compound & symmetry & functional & result \\
\hline
V3Fe2Pt3 & Immm & r²SCAN & bulk modulus K 187 GPa \\
triclinic C$_{28}$H$_{34}$CuN$_4$O$_6$ & P$\bar{1}$, no. 2 & r²SCAN+rVV10 & μ_Cu 0.66 Bohr magnetons \\
C16H16N2O2S & P-1 & r²SCAN+rVV10 & mean Bader charge on carbon atoms 0.20 e; mean Bader charge on hydrogen atoms 0.11 e; mean Bader charge on oxygen atoms -1.19 e; mean Bader charge on nitrogen atoms -1.32 e; mean Bader charge on sulfur atoms 0.00 e \\
C10H11ClCuN4O & P-1 & r²SCAN+rVV10 & energy above the hull (EAH) 287 meV atom⁻¹; crystal binding energy relative to isolated atoms 4.73 eV/atom; density ρ 1.81 g/cm^3 \\